DFT-r2SCAN predicts that the (001) surface of MnP-type NiSi (space group Pnma) (13.8 Å film) has a mean nearest-neighbour distance of 2.263 Å, a film thickness measured between the outermost atomic centers of 12.60 Å and a shortest interatomic distance of 2.238 Å.
DFT-HSE06 predicts that the Ba2MgBi2(100) surface (space group Cmc21) (thickness t = 7.5 Å) has a mean nearest-neighbour distance of 3.123 Å, a film thickness measured between the outermost atomic centers of 5.341 Å and a shortest interatomic distance of 2.853 Å.
DFT-r2SCAN predicts that the Mg5In4Al(110) surface (space group P4/mmm) (thickness t = 8.9 Å) has a mean nearest-neighbour distance of 3.028 Å, a film thickness measured between the outermost atomic centers of 7.304 Å and a shortest interatomic distance of 2.815 Å.
DFT-r2SCAN gives the (010) surface of La5YIn6 (space group Immm) (7.7 Å film) a mean nearest-neighbour distance of 3.230 Å, a film thickness measured between the outermost atomic centers of 7.391 Å and a shortest interatomic distance of 3.064 Å.
DFT-HSE06 predicts that the MoZnInF6(11-20) surface (space group P312) (thickness t = 8.2 Å) has a mean nearest-neighbour distance of 2.040 Å, a film thickness measured between the outermost atomic centers of 7.606 Å and a shortest interatomic distance of 1.871 Å.
DFT-r2SCAN gives the Sr3Ca4(101) surface (space group I4/mmm) (thickness t = 9.0 Å) a mean nearest-neighbour distance of 3.887 Å, a film thickness measured between the outermost atomic centers of 8.244 Å and a shortest interatomic distance of 3.736 Å.
DFT-HSE06 gives the MgCdSSe(010) surface (space group Cm) (thickness t = 8.3 Å) a mean nearest-neighbour distance of 2.465 Å, a film thickness measured between the outermost atomic centers of 6.861 Å and a shortest interatomic distance of 2.360 Å.
DFT-PBEsol gives a (100) film of HfZrMo (about 8 Å thick, with Nb for the outermost Zr) a mean nearest-neighbour distance of 2.686 Å, a thickness excluding van der Waals radii of 6.482 Å and a distance from a substituent to the closest unsubstituted atom of the slab of 2.567 Å.
DFT-r2SCAN gives the SrLa4(110) surface (space group I4/mmm) (thickness t = 7.8 Å) a mean nearest-neighbour distance of 3.532 Å, a film thickness measured between the outermost atomic centers of 6.158 Å and a shortest interatomic distance of 3.391 Å.
DFT-PBEsol gives the Fe2Co5Ge(100) surface (space group Pbam) (thickness t = 9.7 Å) a mean nearest-neighbour distance of 2.351 Å, a film thickness measured between the outermost atomic centers of 8.945 Å and a shortest interatomic distance of 2.297 Å.
DFT-HSE06 predicts that the (110) surface of Cu2ZrS3 (space group C2/m) (10.9 Å film) has a mean nearest-neighbour distance of 2.292 Å, a film thickness measured between the outermost atomic centers of 11.03 Å and a shortest interatomic distance of 2.233 Å.
DFT-HSE06 predicts that the BeCd4SSe4(11-20) surface (space group R3m) (thickness t = 8.2 Å) has a mean nearest-neighbour distance of 2.447 Å, a film thickness measured between the outermost atomic centers of 7.002 Å and a shortest interatomic distance of 2.159 Å.
DFT-r2SCAN predicts that the V5Cr(10-10) surface (space group P63/mmc) (thickness t = 8.5 Å) has a mean nearest-neighbour distance of 2.434 Å, a film thickness measured between the outermost atomic centers of 7.317 Å and a shortest interatomic distance of 2.261 Å.
DFT-HSE06 predicts that the InAl3N4(11-20) surface (space group R3m) (thickness t = 8.0 Å) has a mean nearest-neighbour distance of 1.870 Å, a film thickness measured between the outermost atomic centers of 7.068 Å and a shortest interatomic distance of 1.772 Å.
DFT-r2SCAN gives the (0001) surface of Ti2W3 (space group R-3m) (4.6 Å film) a mean nearest-neighbour distance of 2.467 Å, a film thickness measured between the outermost atomic centers of 3.306 Å and a shortest interatomic distance of 2.408 Å.
r²SCAN+D3(BJ) predicts that an isolated sheet of ZrSnS4 (space group C2/m) (2-layer) has a mean nearest-neighbour distance of 2.543 Å, a thickness excluding van der Waals radii of 8.966 Å and an average layer-to-layer distance of 5.935 Å.
DFT-r2SCAN predicts that the Y2ZnIn(110) surface (space group P4/mmm) (thickness t = 5.1 Å) has a mean nearest-neighbour distance of 3.065 Å, a film thickness measured between the outermost atomic centers of 2.819 Å and a shortest interatomic distance of 3.009 Å.
DFT-HSE06 gives the (100) surface of Li3NbO4 (space group I4/mmm) (8.2 Å film) a mean nearest-neighbour distance of 1.939 Å, a film thickness measured between the outermost atomic centers of 7.140 Å and a shortest interatomic distance of 1.835 Å.
DFT-PBEsol predicts that the USb(001) surface (space group Fm-3m) (thickness t = 9.1 Å) has a mean nearest-neighbour distance of 2.984 Å, a film thickness measured between the outermost atomic centers of 6.422 Å and a shortest interatomic distance of 2.912 Å.
r²SCAN+rVV10 gives an isolated sheet of WTe2 (space group Pmn21) (2-layer) a mean nearest-neighbour distance of 2.743 Å, a thickness excluding van der Waals radii of 11.34 Å and an average layer-to-layer distance of 7.192 Å.
DFT-HSE06 predicts that the tetragonal rutile SnO2(101) surface (thickness t = 8.0 Å) has a mean nearest-neighbour distance of 2.020 Å, a film thickness measured between the outermost atomic centers of 6.942 Å and a shortest interatomic distance of 1.963 Å.
DFT-r2SCAN gives the (001) surface of Zr2CuSi4 (space group Cmcm) (9.2 Å film) a mean nearest-neighbour distance of 2.491 Å, a film thickness measured between the outermost atomic centers of 7.586 Å and a shortest interatomic distance of 2.248 Å.
HSE06+D3 gives an isolated sheet of In2Ga2SSe3 (space group Pm) (2-layer) a mean nearest-neighbour distance of 2.461 Å, a thickness excluding van der Waals radii of 13.56 Å and an average layer-to-layer distance of 8.417 Å.
DFT-HSE06 predicts that the CaPb2Te3(010) surface (space group Immm) (thickness t = 12.8 Å) has a mean nearest-neighbour distance of 3.071 Å, a film thickness measured between the outermost atomic centers of 9.867 Å and a shortest interatomic distance of 3.018 Å.